Q: What does HSE06 on r²SCAN geometries give for the interstitial-type Frank partial dislocation in boron arsenide [F-43m, No. 216] (Burgers vector 1/3⟨111⟩, line along ⟨110⟩, fault plane (111), core structure: 5/7 ring, with every atom fourfold, dipole array with cores 17 Å apart) (remark: the same calculation in r2SCAN missed its lab check; the cell has little or no gap, so it may not be converged; an electronic state is unsure)?
A: The core energy above that of the lowest structure in r2SCAN (mean of the As and B cores) is 0.046 eV/Å.

Q: What does dielectric-dependent r²SCAN hybrid on r²SCAN geometries give for the Shockley partial of 90° character in silicon [Fd-3m, No. 227] (Burgers vector 1/6⟨112⟩, line along ⟨110⟩, glide plane (111), core structure: glide set, with the single-period reconstruction, dipole array with cores 19 Å apart) (remark: the same calculation in r2SCAN missed its lab check)?
A: The core energy above that of the lowest structure in r2SCAN is 0.059 eV/Å.

Task: estimate the dielectric-dependent r²SCAN hybrid on r²SCAN geometries result for the non-dissociated 60° dislocation in germanium [Fd-3m, No. 227] (Burgers vector 1/2⟨110⟩, line along ⟨110⟩, glide plane (111), core structure: shuffle set, reconstructed, split or spread over 6 Å, dipole array with cores 18 Å apart) (remark: the same calculation in r2SCAN missed its lab check; the cell has little or no gap, so it may not be converged; a split core, whose energy depends on the cell; depends a little on where the elastic correction puts the line; an electronic state is unsure; the structures' cores lie at unlike spacings).
Answer: core energy above that of the lowest structure in r2SCAN 0.056 eV/Å

Task: estimate the LAK on r²SCAN geometries result for the 90° basal-plane Shockley partial in indium nitride [P6<sub>3</sub>mc, No. 186] (Burgers vector 1/3⟨1-100⟩, line along ⟨11-20⟩, glide plane (0001), core structure: glide set, with the double-period reconstruction, dipole array with cores 17 Å apart) (remark: the same calculation in r2SCAN missed its lab check; the cell has little or no gap, so it may not be converged; depends a little on where the elastic correction puts the line; the structures' cores lie at unlike spacings).
Answer: core energy above that of the lowest structure in r2SCAN (mean of the In and N cores) 0.083 eV/Å

Q: What does LAK on r²SCAN geometries give for the 90° Shockley partial in InAs [F-43m] (Burgers vector 1/6⟨112⟩, line along ⟨110⟩, glide plane (111), core structure: glide set, with the single-period reconstruction, dipole array with cores 21 Å apart) (remark: the same calculation in r2SCAN missed its lab check; a filled level lies in the conduction band, which a lone core would probably empty)?
A: The core energy above that of the lowest structure in r2SCAN (mean of the As and In cores) is 0.024 eV/Å.